With MACE-MPA-0 (machine-learned potential), we obtain for MnFePdSi [F-43m] a modulus of rigidity (Hill average) of 48.86 GPa, a Young's modulus E in the Hill approximation of 132.7 GPa, a c11 of 189.4 GPa, a c12 of 138.7 GPa, a c44 of 75.62 GPa and a Hill-averaged Poisson ratio of 0.358.